{"formula": "TaRh₂", "sg": "Cmcm", "case": "under biaxial strain of -1.2% in the (010) plane", "xc": "r²SCAN", "longest distance from Ta to its first shell of neighbours [Å]": 3.087, "strain normal to the (010) plane [%]": 1.381}